Simulation summary

WTaS2Se2 (P3m1), neutral Se-on-Ta antisite, 24-atom cell, from the pure elements
functional: PBE+D3(BJ)
formation energy: 4.49 eV

CsBiF6 (R-3)
functional: HSE06@PBE
calculated smallest direct gap: 5.454 eV

CaLa2S4 (I-42d), Y substituting for Ca, 1 in 4
functional: SCAN
remark: doubtful: it includes the strain energy of another functional's geometry
substitution energy: 0.57 eV

K2PdCl4 (P4/mmm), neutral Pd vacancy, 28-atom cell, from the pure elements
functional: DFT-r2SCAN
formation energy: 3.98 eV